Computed values

Calculations on NiHfO3 (space group R-3) with DFT-PBE yield a ρ of 8.222 g/cm^3, a mean nearest-neighbour (NN) spacing of 2.051 Å, a unit cell dimension a of 5.341 Å and an average distance d_avg from Hf to the 6 nearest atoms of 2.113 Å. With DFT-PBEsol, we obtain for SnC2SiO8 (space group #44) a ρ of 3.594 g/cm^3, a mean nearest-neighbour (NN) spacing of 1.430 Å, a unit cell dimension a of 5.801 Å, a lattice constant b of 6.175 Å, a cell length c of 7.708 Å and an average distance d_avg from C to the 6 nearest atoms of 2.207 Å. With DFT-PBEsol, we obtain for YNi2Rh3 (space group #65) a ρ of 9.502 g/cm^3, a mean nearest-neighbour (NN) spacing of 2.538 Å, a unit cell dimension a of 4.887 Å, a lattice constant b of 8.836 Å, a cell length c of 4.168 Å and an average distance d_avg from Ni to the 6 nearest atoms of 2.477 Å. With DFT-PBEsol, we obtain for Sc4InAlGa2N8 (space group #10) a ρ of 5.566 g/cm^3, a mean nearest-neighbour (NN) spacing of 2.127 Å, a unit cell dimension a of 5.441 Å, a lattice constant b of 3.088 Å, a cell length c of 10.30 Å and a conventional-cell β of 99.09 °. With DFT-PBE, we obtain for CaCdSn2O6 (space group #146) a ρ of 5.863 g/cm^3, a mean nearest-neighbour (NN) spacing of 2.123 Å, a unit cell dimension a of 5.555 Å, a cell length c of 15.45 Å, an average distance d_avg from Ca to the 6 nearest atoms of 2.386 Å and an average distance d_avg from Cd to the 6 nearest atoms of 2.403 Å. With DFT-PBEsol, we obtain for ordered Si0.375Ge0.625 (space group #215) a ρ of 4.257 g/cm^3, a mean nearest-neighbour (NN) spacing of 2.415 Å, a unit cell dimension a of 5.588 Å, an average distance d_avg from Ge to the 4 nearest atoms of 2.425 Å and an average distance d_avg from Si to the 4 nearest atoms of 2.411 Å. Calculations on La5Y3O8H8 (space group P-4m2) with DFT-PBE yield a ρ of 5.242 g/cm^3, a mean nearest-neighbour (NN) spacing of 2.348 Å, a unit cell dimension a of 7.891 Å, a cell length c of 5.582 Å, an average distance d_avg from La to the 8 nearest atoms of 2.455 Å and an average distance d_avg from Y to the 8 nearest atoms of 2.377 Å. Calculations on In (space group #139) with DFT-PBEsol yield a ρ of 7.457 g/cm^3 and a mean nearest-neighbour (NN) spacing of 3.253 Å. Measurements on In (I4/mmm) find a density of 7.31 g/cm³ (distorted ccp). With DFT-PBEsol, we obtain for PtPdAlZn (space group Fmmm) a ρ of 11.69 g/cm^3, a mean nearest-neighbour (NN) spacing of 2.650 Å, a unit cell dimension a of 5.662 Å, a lattice constant b of 6.977 Å, a cell length c of 11.33 Å and an average distance d_avg from Zn to the 12 nearest atoms of 2.713 Å. Calculations on Au6CdZrSe3S3 (space group R3) with DFT-PBEsol yield a ρ of 8.853 g/cm^3, a mean nearest-neighbour (NN) spacing of 2.437 Å, a unit cell dimension a of 7.653 Å, a cell length c of 19.06 Å, an average distance d_avg from Se to the 3 nearest atoms of 2.543 Å and an average distance d_avg from S to the 3 nearest atoms of 2.464 Å. Calculations on Cd8Zn4SeS7Te4 (space group #1) with DFT-PBEsol yield a ρ of 5.285 g/cm^3, a mean nearest-neighbour (NN) spacing of 2.484 Å, a unit cell dimension a of 7.970 Å, a lattice constant b of 8.385 Å, a cell length c of 10.83 Å and an average distance d_avg from Se to the 4 nearest atoms of 2.555 Å. With DFT-r2SCAN, we obtain for Ga4AlP2As3 (space group #8) a ρ of 4.527 g/cm^3, a mean nearest-neighbour (NN) spacing of 2.392 Å, a unit cell dimension a of 20.51 Å, a lattice constant b of 3.949 Å, a cell length c of 5.578 Å and a conventional-cell β of 105.8 °.